First-principles data

r2SCAN run on Si: silicon with 3 Ag and 1 H added, structure beca3f finished: energy relative to the starting structure = -2.06 eV
PBEsol run on HfO2: polar orthorhombic HfO2 with 1 O, 1 Si, 1 Y and 1 H added, and 2 Hf removed, in charge state −2, structure 337a22 finished: energy relative to the starting structure = -0.21 eV